DFT results

Crystal & Symmetry & Theory & Hole effective mass (harmonic mean over directions) [m_e] \\
\hline
C6H2Br2N2O & No. 19 & SOGGA11 & 6.736 \\